Task: estimate the HSEsol result for the (11-20) surface of TiSiC2 (space group P3m1) (4.9 Å film).
Answer: ionization energy 4.69 eV

Task: estimate the PBEsol result for the (100) surface of HfO2 (space group Pca21) (10.5 Å film).
Answer: ionization energy 7.09 eV